DFT results

Ca3SO5 (Imm2, No. 44) by PBEsol -> incompressibility 76 GPa
Hf2RuRh (Fm-3m, No. 225), neutral Ru monovacancy, 32-atom cell, chemical potentials of the pure elements by r²SCAN+SOC (remark: doubtful: it includes the strain energy of another functional's geometry) -> ΔE_f 1.98 eV
VMnGaC (P-3m1, No. 164), Zn-for-Mn substitution, 1 of 8 replaced by PBEsol -> density of states within about 0.4 eV of the Fermi energy 0.554 states/eV per atom, spin polarization around the Fermi energy -5.27 %, total spin moment per cell 13.25 μ_B, largest on-site spin moment 1.948 μ_B
scandium sesquisulfide (Fddd, No. 70), Nb-for-Sc substitution (site 1 of 2), 1 of 16 replaced by r²SCAN+D3(BJ) (remark: doubtful: it includes the strain energy of another functional's geometry) -> ΔE_sub 3.08 eV